Calculated properties

tetragonal NH4TlCl4 (I4_1/a); r²SCAN+rVV10; elastic tensor component C16 -3.6 GPa
orthorhombic K2LiGaBi2 (Ibam); r²SCAN+rVV10; elastic tensor component C44 8.7 GPa; elastic tensor component C55 16.3 GPa; elastic tensor component C66 10.6 GPa
orthorhombic V5Ru3 (Cmmm); r2SCAN; elastic tensor component C44 152 GPa; elastic tensor component C55 94.5 GPa; elastic tensor component C66 98.3 GPa
Mg(HSeO3)2 (P21/c); r2SCAN; elastic tensor component C11 97.1 GPa; elastic tensor component C12 15.7 GPa; elastic tensor component C13 21.2 GPa; elastic tensor component C22 58.8 GPa; elastic tensor component C23 40.5 GPa; elastic tensor component C33 71.2 GPa
GdScSb (P4/nmm); r²SCAN+rVV10; elastic tensor component C11 115 GPa; elastic tensor component C12 57.5 GPa; elastic tensor component C13 42.1 GPa; elastic tensor component C33 142 GPa; elastic tensor component C44 31.4 GPa; elastic tensor component C66 61.5 GPa
trigonal CaZnSnF6 (P312); r2SCAN; elastic tensor component C11 87.9 GPa; elastic tensor component C12 71.4 GPa; elastic tensor component C13 54.4 GPa; elastic tensor component C33 61.5 GPa; elastic tensor component C44 29.0 GPa; elastic tensor component C15 -6.3 GPa
monoclinic La2Ru2Sn2N (C2/m); r2SCAN; elastic tensor component C44 63.7 GPa; elastic tensor component C55 32.8 GPa; elastic tensor component C66 39.1 GPa; elastic tensor component C15 7.1 GPa; elastic tensor component C25 5.6 GPa; elastic tensor component C35 -9.6 GPa
BiTiS2 (R-3m); r2SCAN; elastic tensor component C11 132 GPa; elastic tensor component C12 41.5 GPa; elastic tensor component C13 34.0 GPa; elastic tensor component C33 181 GPa; elastic tensor component C44 7.0 GPa; elastic tensor component C14 -0.4 GPa
monoclinic C14H10ClN3S2 (P2_1); r²SCAN+rVV10; elastic tensor component C11 17.0 GPa; elastic tensor component C12 12.6 GPa; elastic tensor component C13 9.4 GPa; elastic tensor component C22 14.6 GPa; elastic tensor component C23 9.1 GPa; elastic tensor component C33 44.0 GPa
IrPd3Sn4 (Pm); r2SCAN; elastic tensor component C44 52.3 GPa; elastic tensor component C55 76.5 GPa; elastic tensor component C66 83.4 GPa; elastic tensor component C15 1.1 GPa; elastic tensor component C25 -3.7 GPa; elastic tensor component C35 1.5 GPa
trigonal SrMg2Ag2In (P-3m1); r2SCAN; elastic tensor component C11 85.5 GPa; elastic tensor component C12 36.2 GPa; elastic tensor component C13 27.4 GPa; elastic tensor component C33 44.1 GPa; elastic tensor component C44 20.2 GPa; elastic tensor component C14 6.7 GPa
monoclinic Sr3Ga2Sb4 (C2/c); r²SCAN+rVV10; elastic tensor component C46 -0.5 GPa
orthorhombic CuGa2AsSe2 (Cmc2_1); r2SCAN; elastic tensor component C11 112 GPa; elastic tensor component C12 45.6 GPa; elastic tensor component C13 31.8 GPa; elastic tensor component C22 111 GPa; elastic tensor component C23 32.5 GPa; elastic tensor component C33 131 GPa
monoclinic Mg2Zn2Ga3 (C2/m); r2SCAN; elastic tensor component C46 -6.4 GPa
monoclinic ScPO4·2H2O (P2_1/c); r2SCAN; elastic tensor component C11 116 GPa; elastic tensor component C12 51.2 GPa; elastic tensor component C13 26.1 GPa; elastic tensor component C22 93.4 GPa; elastic tensor component C23 27.7 GPa; elastic tensor component C33 122 GPa
hexagonal Ti2NbAlB8 (P6/mmm); r2SCAN; elastic tensor component C11 627 GPa; elastic tensor component C12 81.9 GPa; elastic tensor component C13 93.0 GPa; elastic tensor component C33 440 GPa; elastic tensor component C44 134 GPa